Simulation summary

formula & space group & case & functional & remark & result \\
\hline
Y2ScGaN4 & P2/m & - & r2SCAN & - & min. optical phonon freq. at Γ (imag. as negative) -101.7 cm-1 \\
β-Si3N4 & P63/m & +2.25% biaxial strain in the (11-20) plane & GFN1-xTB (tight binding) & - & directional harmonic mean hole mass ⟨1/mh*⟩⁻¹ 1.697 mₑ; strain energy per atom 12.03 meV atom⁻¹; ⟨σ∥⟩ (tension positive) 7.413 GPa \\
Bi4Sb2Te9 & C2/m & -4.5% uniaxial strain along [010] & PBE+D3(BJ) & - & lattice constant a 20.59 Å; cell parameter along the b axis 4.152 Å; c-axis lattice parameter 14.63 Å; mass per unit volume 7.614 g/cm³; mean nearest-neighbor separation 3.048 Å; smallest first-neighbour distance of tellurium 2.986 Å \\
GeS2Sb2Te2 & - & sheet & rVV10 & doubtful & electron band mass 0.12 mₑ \\